formula	space group	system	theory	remark	result
PdNiTe4	C2/m	-	SevenNet-l3i5 (machine-learned potential)	-	minimum optical phonon frequency ω_min at the Γ point (imaginary modes negative) 45.49 cm-1
ZrSiO4(100) surface	I-4m2	film thickness 5.6 Å	HSE06@PBE	-	electron affinity (EA) 2.08 eV
RuIn3(001) surface	P4_2/mnm	film thickness 3.6 Å	r²SCAN	-	work function 4.19 eV
Al2Cu(001) surface	Immm	film thickness 16.6 Å	PW91	-	density of states within about 0.2 eV of the Fermi energy 0.325 states/eV per atom
RbNaF2	P4/mmm	(110) surface, 7.9 Å film	HSE06@PBE	-	electron affinity (EA) 0.84 eV
AlB2N3	Cm	neutral B vacancy, 36-atom cell, from the pure elements	rev-vdW-DF2	-	formation energy E_f 8.52 eV
chalcopyrite ZnSnAs2(110) surface	-	film thickness 10.3 Å	WC	-	IP 4.87 eV
Sc2PbSnO6	R3	neutral H in an interstitial position (H_i), pure-element reservoirs, 30-atom supercell	LDA	doubtful: it includes the strain energy of another functional's geometry	formation energy E_f 0.53 eV
ordered Hf0.5Zr0.5Se2(100) surface	I-4m2	film thickness 5.3 Å	GGA-PBE	-	IP 5.73 eV
InAl2P3(100) surface	Cmc2_1	film thickness 12.0 Å	GGA-PBE	-	theoretical min. direct gap 2.134 eV
SnGeSSe	R3m	neutral vacant Ge site (Va_Ge), pure-element reservoirs, 28-atom supercell	LDA	doubtful: it includes the strain energy of another functional's geometry	formation energy E_f 0.71 eV
ordered PtGe0.5Si0.5	-	(100)-cut slab, approximately 7 Å in thickness, {110}-oriented in the parent tetragonal frame, tin in place of the outermost germanium	LDA	-	density of states within about 0.2 eV of the Fermi energy 0.343 states/eV per atom